{"formula": "ZrSeHI", "case": "sheet, two layers, parallel, Se over Zr", "xc": "HSEsol", "computed bandgap energy [eV]": 0.92}
{"formula": "ordered Zn0.5Cd0.5As2", "sg": "F222, orthorhombic", "case": "(1,1) superlattice", "xc": "DFT (PBEsol)", "average nearest-neighbor distance around Zn (CN = 4) [angstrom]": 2.515}
{"formula": "MnTiW", "sg": "I4mm, tetragonal", "xc": "DFT (LDA)", "electronic density of states near the Fermi level (within about 0.4 eV) [states/eV per atom]": 0.519}
{"formula": "Ga2AsP", "sg": "Pca21", "case": "2 + 2 superlattice", "xc": "r2SCAN+rVV10", "volume [Å^3/atom]": 21.2}
{"formula": "CHfSiZr", "sg": "Pm, monoclinic", "xc": "SevenNet-l3i5 (machine-learned potential)", "VRH shear modulus G [GPa]": 86.90, "Hill-averaged Young's modulus [GPa]": 219.6, "maximum phonon frequency at Γ (simulation cell) [1/cm]": 547.1, "isotropic Poisson ratio (VRH)": 0.264, "isotropic aggregate VP [km s⁻¹]": 5.686, "transverse sound velocity vt of the polycrystalline aggregate [km s⁻¹]": 3.221}
{"formula": "MgSiAsP", "sg": "P-4", "case": "2 + 2 superlattice", "xc": "SCAN+rVV10", "electron effective mass m* [m_0]": 0.36}
{"formula": "B2TiV", "sg": "Pmc2_1, orthorhombic", "case": "(2,2) superlattice", "xc": "SCAN+rVV10", "remark": "doubtful: it includes the strain energy of another functional's geometry", "enthalpy of formation [eV/atom]": -0.88}
{"formula": "AgAuLi2P4", "sg": "P1, triclinic", "case": "(1,1) superlattice", "xc": "MACE-MPA-0 (machine-learned potential)", "VRH shear modulus G [GPa]": 17.05, "Hill-averaged Young's modulus [GPa]": 45.94, "maximum phonon frequency at Γ (simulation cell) [1/cm]": 361.5, "isotropic Poisson ratio (VRH)": 0.347, "isotropic aggregate VP [km s⁻¹]": 3.770, "transverse sound velocity vt of the polycrystalline aggregate [km s⁻¹]": 1.823}
{"formula": "BCrMo", "sg": "P4/mbm, tetragonal", "case": "(1,1) superlattice", "xc": "DFT (PBEsol)", "volume [Å^3/atom]": 10.6}
{"formula": "Ir5Pd5Ta2", "sg": "P2/m, monoclinic", "case": "(1,1) superlattice", "xc": "OFR2", "remark": "doubtful: it includes the strain energy of another functional's geometry", "enthalpy of formation [eV/atom]": -0.27}
{"formula": "Ag2AuPt", "sg": "R3m, rhombohedral", "xc": "EAM (force field)", "stiffness matrix element C44 [GPa]": 28.67, "isotropic Poisson ratio (VRH)": 0.378, "isotropic aggregate VP [km s⁻¹]": 3.402, "transverse sound velocity vt of the polycrystalline aggregate [km s⁻¹]": 1.508, "ΘD (elastic) [K]": 199.9}
{"formula": "CdI2-type Te2V", "xc": "HSEsol", "max. atomic spin moment ms [Bohr magnetons]": 1.847}